crystal; symmetry; case; theory; remark; result
Sr2MgP2; Cmc2_1; conduction electrons; r²SCAN + SOC; -; "thermopower at room temperature for a doping level of 1e+18 cm⁻³ -406 μV K⁻¹; thermopower at room temperature for a doping level of 1e+19 cm⁻³ -215 μV K⁻¹; thermopower at room temperature for a doping level of 1e+20 cm⁻³ -71 μV K⁻¹; thermopower at room temperature for a doping level of 1e+21 cm⁻³ -34 μV K⁻¹"
KBrF4; I4/mcm; conduction electrons; r²SCAN + SOC; -; "thermopower at room temperature for a doping level of 1e+18 cm⁻³ -542 μV K⁻¹; thermopower at room temperature for a doping level of 1e+19 cm⁻³ -345 μV K⁻¹; thermopower at room temperature for a doping level of 1e+20 cm⁻³ -163 μV K⁻¹; thermopower at room temperature for a doping level of 1e+21 cm⁻³ -48 μV K⁻¹"
Li3AlMo2O6(AsO4)2; P-1; holes; r²SCAN + SOC; -; "thermopower at room temperature for a doping level of 1e+18 cm⁻³ 721 μV K⁻¹; thermopower at room temperature for a doping level of 1e+19 cm⁻³ 523 μV K⁻¹; thermopower at room temperature for a doping level of 1e+20 cm⁻³ 326 μV K⁻¹; thermopower at room temperature for a doping level of 1e+21 cm⁻³ 140 μV K⁻¹"
stannite CuZn2InS4; -; valence-band holes; r²SCAN + SOC; The undoped crystal's own electrons and holes change the coefficient by 10 μV/K or more up to 10¹⁸ per cm³ at 900 K, and the second set's often at heavier doping and lower temperature too. Those values hang on the gap, and on giving electrons and holes the same relaxation time. r2SCAN usually makes a gap too narrow. HSE06 gives these bands a gap of 2.04 eV; "thermopower at room temperature for a doping level of 1e+18 cm⁻³ 610 μV K⁻¹; thermopower at room temperature for a doping level of 1e+19 cm⁻³ 414 μV K⁻¹; thermopower at room temperature for a doping level of 1e+20 cm⁻³ 231 μV K⁻¹; thermopower at room temperature for a doping level of 1e+21 cm⁻³ 98 μV K⁻¹"
AgCuTiTe3; C2/m; conduction electrons; r²SCAN + SOC; The undoped crystal's own electrons and holes change the coefficient by 10 μV/K or more up to 10¹⁹ per cm³ at 300 K, up to 10²⁰ at 600 K and up to 10²¹ at 900 K, and the second set's often at heavier doping and lower temperature too. Those values, of which some even have their sign reversed, hang on the gap, and on giving electrons and holes the same relaxation time. r2SCAN usually makes a gap too narrow. HSE06 gives these bands a gap of 0.46 eV; "thermopower at room temperature for a doping level of 1e+18 cm⁻³ 64 μV K⁻¹; thermopower at room temperature for a doping level of 1e+19 cm⁻³ -105 μV K⁻¹; thermopower at room temperature for a doping level of 1e+20 cm⁻³ -196 μV K⁻¹; thermopower at room temperature for a doping level of 1e+21 cm⁻³ -26 μV K⁻¹"
K2CaV2O7; P-1; valence-band holes; HSE06 + SOC; The holes are so heavy that they may hop rather than move in bands, which the calculation assumes; "thermopower at room temperature for a doping level of 1e+18 cm⁻³ 713 μV K⁻¹; thermopower at room temperature for a doping level of 1e+19 cm⁻³ 514 μV K⁻¹; thermopower at room temperature for a doping level of 1e+20 cm⁻³ 316 μV K⁻¹; thermopower at room temperature for a doping level of 1e+21 cm⁻³ 118 μV K⁻¹"
Li3Zn2SbO6; C2/m; valence-band holes; HSE06 + SOC; -; "thermopower at room temperature for a doping level of 1e+18 cm⁻³ 711 μV K⁻¹; thermopower at room temperature for a doping level of 1e+19 cm⁻³ 514 μV K⁻¹; thermopower at room temperature for a doping level of 1e+20 cm⁻³ 320 μV K⁻¹; thermopower at room temperature for a doping level of 1e+21 cm⁻³ 156 μV K⁻¹"
Ca(OH)2; P21/c; electrons; HSE06 + SOC; -; "thermopower at room temperature for a doping level of 1e+18 cm⁻³ -399 μV K⁻¹; thermopower at room temperature for a doping level of 1e+19 cm⁻³ -209 μV K⁻¹; thermopower at room temperature for a doping level of 1e+20 cm⁻³ -66 μV K⁻¹"
C7H7LaN2O8; P-1; conduction electrons; HSE06 + SOC; The electrons are so heavy that they may hop rather than move in bands, which the calculation assumes; "thermopower at room temperature for a doping level of 1e+18 cm⁻³ -691 μV K⁻¹; thermopower at room temperature for a doping level of 1e+19 cm⁻³ -493 μV K⁻¹; thermopower at room temperature for a doping level of 1e+20 cm⁻³ -294 μV K⁻¹; thermopower at room temperature for a doping level of 1e+21 cm⁻³ -90 μV K⁻¹"
Cs2SiS3; C2/m; valence-band holes; r²SCAN + SOC; The holes are so heavy that they may hop rather than move in bands, which the calculation assumes; "thermopower at room temperature for a doping level of 1e+18 cm⁻³ 721 μV K⁻¹; thermopower at room temperature for a doping level of 1e+19 cm⁻³ 522 μV K⁻¹; thermopower at room temperature for a doping level of 1e+20 cm⁻³ 324 μV K⁻¹; thermopower at room temperature for a doping level of 1e+21 cm⁻³ 125 μV K⁻¹"
plumboselite (Pb3O2(SeO3)); -; valence-band holes; HSE06 + SOC; -; "thermopower at room temperature for a doping level of 1e+18 cm⁻³ 601 μV K⁻¹; thermopower at room temperature for a doping level of 1e+19 cm⁻³ 404 μV K⁻¹; thermopower at room temperature for a doping level of 1e+20 cm⁻³ 217 μV K⁻¹; thermopower at room temperature for a doping level of 1e+21 cm⁻³ 80 μV K⁻¹"
diaspore (AlO(OH)); Pnma; holes; HSE06 + SOC; -; "thermopower at room temperature for a doping level of 1e+18 cm⁻³ 641 μV K⁻¹; thermopower at room temperature for a doping level of 1e+19 cm⁻³ 444 μV K⁻¹; thermopower at room temperature for a doping level of 1e+20 cm⁻³ 250 μV K⁻¹; thermopower at room temperature for a doping level of 1e+21 cm⁻³ 91 μV K⁻¹"
Cs2TiCl6; Fm-3m; electrons; HSE06 + SOC; -; "thermopower at room temperature for a doping level of 1e+18 cm⁻³ -734 μV K⁻¹; thermopower at room temperature for a doping level of 1e+19 cm⁻³ -535 μV K⁻¹; thermopower at room temperature for a doping level of 1e+20 cm⁻³ -338 μV K⁻¹; thermopower at room temperature for a doping level of 1e+21 cm⁻³ -146 μV K⁻¹"
ordered Hf0.875Ti0.125O2; P1; conduction electrons; r²SCAN + SOC; The electrons are so heavy that they may hop rather than move in bands, which the calculation assumes; "thermopower at room temperature for a doping level of 1e+18 cm⁻³ -782 μV K⁻¹; thermopower at room temperature for a doping level of 1e+19 cm⁻³ -583 μV K⁻¹; thermopower at room temperature for a doping level of 1e+20 cm⁻³ -385 μV K⁻¹; thermopower at room temperature for a doping level of 1e+21 cm⁻³ -184 μV K⁻¹"
Na3OCl; Pm-3m; conduction electrons; r²SCAN + SOC; -; "thermopower at room temperature for a doping level of 1e+18 cm⁻³ -371 μV K⁻¹; thermopower at room temperature for a doping level of 1e+19 cm⁻³ -183 μV K⁻¹; thermopower at room temperature for a doping level of 1e+20 cm⁻³ -54 μV K⁻¹"
marcasite-type OsAs2; -; conduction electrons; r²SCAN + SOC; The undoped crystal's own electrons and holes change the coefficient by 10 μV/K or more up to 10¹⁸ per cm³ at 600 K and up to 10¹⁹ at 900 K, and the second set's often at heavier doping and lower temperature too. Those values hang on the gap, and on giving electrons and holes the same relaxation time. r2SCAN usually makes a gap too narrow. HSE06 gives these bands a gap of 1.20 eV; "thermopower at room temperature for a doping level of 1e+18 cm⁻³ -605 μV K⁻¹; thermopower at room temperature for a doping level of 1e+19 cm⁻³ -408 μV K⁻¹; thermopower at room temperature for a doping level of 1e+20 cm⁻³ -222 μV K⁻¹; thermopower at room temperature for a doping level of 1e+21 cm⁻³ -83 μV K⁻¹"
SrGeF6; R-3; conduction electrons; HSE06 + SOC; -; "thermopower at room temperature for a doping level of 1e+18 cm⁻³ -430 μV K⁻¹; thermopower at room temperature for a doping level of 1e+19 cm⁻³ -237 μV K⁻¹; thermopower at room temperature for a doping level of 1e+20 cm⁻³ -82 μV K⁻¹"
Ba2V2O7; P-1; valence-band holes; HSE06 + SOC; The holes are so heavy that they may hop rather than move in bands, which the calculation assumes; "thermopower at room temperature for a doping level of 1e+18 cm⁻³ 721 μV K⁻¹; thermopower at room temperature for a doping level of 1e+19 cm⁻³ 523 μV K⁻¹; thermopower at room temperature for a doping level of 1e+20 cm⁻³ 324 μV K⁻¹; thermopower at room temperature for a doping level of 1e+21 cm⁻³ 122 μV K⁻¹"
SrHfO3; P4/mbm; valence-band holes; r²SCAN + SOC; -; "thermopower at room temperature for a doping level of 1e+18 cm⁻³ 662 μV K⁻¹; thermopower at room temperature for a doping level of 1e+19 cm⁻³ 465 μV K⁻¹; thermopower at room temperature for a doping level of 1e+20 cm⁻³ 273 μV K⁻¹; thermopower at room temperature for a doping level of 1e+21 cm⁻³ 120 μV K⁻¹"
K2SO4; Pnma; valence-band holes; r²SCAN + SOC; The holes are so heavy that they may hop rather than move in bands, which the calculation assumes; "thermopower at room temperature for a doping level of 1e+18 cm⁻³ 740 μV K⁻¹; thermopower at room temperature for a doping level of 1e+19 cm⁻³ 542 μV K⁻¹; thermopower at room temperature for a doping level of 1e+20 cm⁻³ 346 μV K⁻¹; thermopower at room temperature for a doping level of 1e+21 cm⁻³ 172 μV K⁻¹"
Na2CuP; Cmcm; valence-band holes; r²SCAN + SOC; The undoped crystal's own electrons and holes change the coefficient by 10 μV/K or more up to 10¹⁹ per cm³ at 900 K, and the second set's often at heavier doping and lower temperature too. Those values hang on the gap, and on giving electrons and holes the same relaxation time. r2SCAN usually makes a gap too narrow. HSE06 gives these bands a gap of 1.31 eV; "thermopower at room temperature for a doping level of 1e+18 cm⁻³ 544 μV K⁻¹; thermopower at room temperature for a doping level of 1e+19 cm⁻³ 354 μV K⁻¹; thermopower at room temperature for a doping level of 1e+20 cm⁻³ 204 μV K⁻¹; thermopower at room temperature for a doping level of 1e+21 cm⁻³ 65 μV K⁻¹"
Bi2MgO4; C2/m; valence-band holes; HSE06 + SOC; -; "thermopower at room temperature for a doping level of 1e+18 cm⁻³ 625 μV K⁻¹; thermopower at room temperature for a doping level of 1e+19 cm⁻³ 427 μV K⁻¹; thermopower at room temperature for a doping level of 1e+20 cm⁻³ 235 μV K⁻¹; thermopower at room temperature for a doping level of 1e+21 cm⁻³ 79 μV K⁻¹"
α-Na2B12H12; -; conduction electrons; r²SCAN + SOC; -; "thermopower at room temperature for a doping level of 1e+18 cm⁻³ -416 μV K⁻¹; thermopower at room temperature for a doping level of 1e+19 cm⁻³ -225 μV K⁻¹; thermopower at room temperature for a doping level of 1e+20 cm⁻³ -75 μV K⁻¹"
ZrIrBi; F-43m; valence-band holes; HSE06 + SOC; -; "thermopower at room temperature for a doping level of 1e+18 cm⁻³ 478 μV K⁻¹; thermopower at room temperature for a doping level of 1e+19 cm⁻³ 283 μV K⁻¹; thermopower at room temperature for a doping level of 1e+20 cm⁻³ 116 μV K⁻¹; thermopower at room temperature for a doping level of 1e+21 cm⁻³ 47 μV K⁻¹"
Ba4Ta2WO12; R3m; valence-band holes; HSE06 + SOC; -; "thermopower at room temperature for a doping level of 1e+18 cm⁻³ 760 μV K⁻¹; thermopower at room temperature for a doping level of 1e+19 cm⁻³ 562 μV K⁻¹; thermopower at room temperature for a doping level of 1e+20 cm⁻³ 368 μV K⁻¹; thermopower at room temperature for a doping level of 1e+21 cm⁻³ 186 μV K⁻¹"
Zn2InO2(PO4); C2/c; valence-band holes; HSE06 + SOC; -; "thermopower at room temperature for a doping level of 1e+18 cm⁻³ 698 μV K⁻¹; thermopower at room temperature for a doping level of 1e+19 cm⁻³ 500 μV K⁻¹; thermopower at room temperature for a doping level of 1e+20 cm⁻³ 306 μV K⁻¹; thermopower at room temperature for a doping level of 1e+21 cm⁻³ 140 μV K⁻¹"
AgMg2GaTe4; I-42m; conduction electrons; HSE06 + SOC; -; "thermopower at room temperature for a doping level of 1e+18 cm⁻³ -301 μV K⁻¹; thermopower at room temperature for a doping level of 1e+19 cm⁻³ -160 μV K⁻¹; thermopower at room temperature for a doping level of 1e+20 cm⁻³ -76 μV K⁻¹; thermopower at room temperature for a doping level of 1e+21 cm⁻³ -32 μV K⁻¹"
LaYZr2O7; Imma; conduction electrons; HSE06 + SOC; -; "thermopower at room temperature for a doping level of 1e+18 cm⁻³ -457 μV K⁻¹; thermopower at room temperature for a doping level of 1e+19 cm⁻³ -263 μV K⁻¹; thermopower at room temperature for a doping level of 1e+20 cm⁻³ -100 μV K⁻¹; thermopower at room temperature for a doping level of 1e+21 cm⁻³ -24 μV K⁻¹"
RbTbS2; R-3m; conduction electrons; HSE06; -; "thermopower at room temperature for a doping level of 1e+18 cm⁻³ -527 μV K⁻¹; thermopower at room temperature for a doping level of 1e+19 cm⁻³ -331 μV K⁻¹; thermopower at room temperature for a doping level of 1e+20 cm⁻³ -149 μV K⁻¹; thermopower at room temperature for a doping level of 1e+21 cm⁻³ -40 μV K⁻¹"
tetragonal double perovskite Sr2CaWO6; -; conduction electrons; r²SCAN + SOC; -; "thermopower at room temperature for a doping level of 1e+18 cm⁻³ -602 μV K⁻¹; thermopower at room temperature for a doping level of 1e+19 cm⁻³ -405 μV K⁻¹; thermopower at room temperature for a doping level of 1e+20 cm⁻³ -216 μV K⁻¹; thermopower at room temperature for a doping level of 1e+21 cm⁻³ -82 μV K⁻¹"
TeSO4; Ima2; valence-band holes; HSE06 + SOC; -; "thermopower at room temperature for a doping level of 1e+18 cm⁻³ 722 μV K⁻¹; thermopower at room temperature for a doping level of 1e+19 cm⁻³ 524 μV K⁻¹; thermopower at room temperature for a doping level of 1e+20 cm⁻³ 327 μV K⁻¹; thermopower at room temperature for a doping level of 1e+21 cm⁻³ 135 μV K⁻¹"
SmVO4; I4_1/amd; conduction electrons; r²SCAN + SOC; -; "thermopower at room temperature for a doping level of 1e+18 cm⁻³ -510 μV K⁻¹; thermopower at room temperature for a doping level of 1e+19 cm⁻³ -314 μV K⁻¹; thermopower at room temperature for a doping level of 1e+20 cm⁻³ -136 μV K⁻¹; thermopower at room temperature for a doping level of 1e+21 cm⁻³ -36 μV K⁻¹"